First-principles data

Crystal & Symmetry & Functional & Result \\
\hline
triclinic CuBiAg2F8 & P-1 & r2SCAN+U & plasma frequency 0.65 eV; rms Fermi velocity 0.79 ×10⁵ m/s; resistivity times mean free path 99.3 ×10⁻¹⁶ Ω m²; lowest plasma frequency 0.47 eV; highest plasma frequency 0.80 eV; resistivity times mean free path along best axis 66.2 ×10⁻¹⁶ Ω m² \\
Y2ScRu3 & Cmmm & r²SCAN & plasma frequency 6.21 eV; rms Fermi velocity 6.43 ×10⁵ m/s; resistivity times mean free path 8.79 ×10⁻¹⁶ Ω m²; lowest plasma frequency 6.00 eV; highest plasma frequency 6.43 eV; resistivity times mean free path along best axis 8.19 ×10⁻¹⁶ Ω m² \\
orthorhombic Cu14NiSi & Amm2 & r²SCAN & plasma frequency 5.59 eV; rms Fermi velocity 6.42 ×10⁵ m/s; resistivity times mean free path 10.8 ×10⁻¹⁶ Ω m²; lowest plasma frequency 5.52 eV; highest plasma frequency 5.64 eV; resistivity times mean free path along best axis 10.7 ×10⁻¹⁶ Ω m² \\
Y6Rh2Ge & Immm & r²SCAN & plasma frequency 1.83 eV; rms Fermi velocity 2.48 ×10⁵ m/s; resistivity times mean free path 39.1 ×10⁻¹⁶ Ω m²; lowest plasma frequency 1.55 eV; highest plasma frequency 2.07 eV; resistivity times mean free path along best axis 29.6 ×10⁻¹⁶ Ω m² \\
Bi2CdRhO6 & R3 & r²SCAN & plasma frequency 0.72 eV; rms Fermi velocity 1.54 ×10⁵ m/s; resistivity times mean free path 155 ×10⁻¹⁶ Ω m²; lowest plasma frequency 0.50 eV; highest plasma frequency 0.81 eV; resistivity times mean free path along best axis 127 ×10⁻¹⁶ Ω m² \\
trigonal GeSiTe3 & P-31m & r2SCAN+rVV10 & plasma frequency 2.73 eV; rms Fermi velocity 4.05 ×10⁵ m/s; resistivity times mean free path 32.6 ×10⁻¹⁶ Ω m²; lowest plasma frequency 2.28 eV; highest plasma frequency 2.92 eV; resistivity times mean free path along best axis 31.0 ×10⁻¹⁶ Ω m² \\
tetragonal Al3WTi4 & P4/mmm & r²SCAN & plasma frequency 2.21 eV; rms Fermi velocity 1.89 ×10⁵ m/s; resistivity times mean free path 20.5 ×10⁻¹⁶ Ω m²; lowest plasma frequency 2.20 eV; highest plasma frequency 2.25 eV; resistivity times mean free path along best axis 20.4 ×10⁻¹⁶ Ω m² \\
ScPdGa3 & Pm-3m & r²SCAN & plasma frequency 4.41 eV; rms Fermi velocity 6.04 ×10⁵ m/s; resistivity times mean free path 16.2 ×10⁻¹⁶ Ω m² \\